| Formula | Case | Theory | Remark | Result |
|---|---|---|---|---|
| homogeneous gas-phase protolytic reaction between Rh(CH₂CHCH₂)(CO)₂ and CH₃SH producing Rh(CH₃S)(CO)₂ and CH₃CHCH₂ | - | CCSD(T)//ωB97X-D3(BJ) | the same calculation in ωB97M-V missed its lab check on activation energies; its basis overbinds saddles with such heavy atoms, so the barrier is probably too low | ΔH‡ (298 K, singlet path, vs. separated reactants) 40.4 kJ mol⁻¹ |
| non-crystalline Ga-Zn oxide of metal composition Ga:Zn = 2:1 | O atom (bonded to 4 Ga; 2.57 Å from the defect) at interstitial H (charge -1; as H on metal; nearest metals Ga at 1.7 Å, Ga at 1.8 Å, Zn at 2.7 Å, Zn at 3.0 Å and Ga at 3.1 Å) | r2SCAN meta-GGA | such values missed their lab check; a learned potential made the glass; usually not the lowest form at this charge | C_Q (e²qQ/h) of ¹⁷O 3.04 MHz; quadrupolar asymmetry parameter ηQ 0.54 |
| amorphous multicomponent oxide with In, Ga and Zn cations in a mole ratio of 5:1:6 | O atom (bonded to 1 In, 1 Ga and 2 Zn; 3.54 Å from the defect) at an O vacancy with one H 3.3 Å away (charge -1; as H on metal; the missing O was bonded to 2 In and 2 Zn; the metals nearest to the vacant site are In at 1.6 Å, Zn at 1.8 Å, Zn at 2.0 Å, Zn at 2.3 Å and Zn at 3.6 Å) | r2SCAN meta-GGA | not checked against measurements; a learned potential made the glass; it may ionize in a larger cell; metals trap two of the electrons, and in HSE06 such forms are almost never as stable as charge +1; without the cell's charged background, about 0.2 eV higher per unit of positive charge; with the core hole its sign may differ | O 1s binding energy shift in the initial-state approximation, relative to the O mean in the pristine film -0.54 eV; initial-state O 1s core-level binding energy shift relative to the same atom in the defect-free structure -0.38 eV |
| sapphire (alumina) | calcium-for-aluminum substitution paired with a zirconium-for-aluminum substitution, charge +1, spin 1/2, about C1 symmetry, nucleus: O with 3 Al at 1.86 to 1.93 Å, 1 O at 2.12 Å and 1 Ca at 2.13 Å, 2.12 Å from the atom with the most spin | r2SCAN on HSE06 geometries | - | ¹⁷O quadrupole coupling constant -5.87 MHz; spin density integrated over the atom's Voronoi cell 0.405 electrons |